Q: What does DFT-r2SCAN give for the substitutional Si-Cl pair (both on Mo sites) in Mo [No. 229] (supercell of 108 sites, pair distance 3.25 Å, ideal sites 3.15 Å apart, 2 shared host neighbours) (remark: this method missed its lab check on indium's pairs in Cu and Ag; may not be converged with the k-mesh)?
A: The pair binding energy (positive when binding is favorable) is 0.049 eV.

Q: What does RPBE on rescaled r2SCAN geometries give for a pair of substitutional manganese (replacing copper) and interstitial oxygen atoms in Cu [No. 225] (108 atoms in the defect-free supercell) (remark: not checked against measurements)?
A: The binding energy Eb in the most energetically favorable arrangement identified (positive values indicate attraction) is 0.485 eV.

Q: What does RPBE on rescaled r2SCAN geometries give for a pair of substitutional molybdenum (replacing ruthenium) and interstitial nitrogen atoms in Ru [No. 194] (separated by 4.28 Å, 1 host atom adjacent to both, 6 Ru around N, 96-site supercell) (remark: not checked against measurements; may not be converged with the k-mesh)?
A: The pair binding energy (positive when binding is favorable) is 0.002 eV.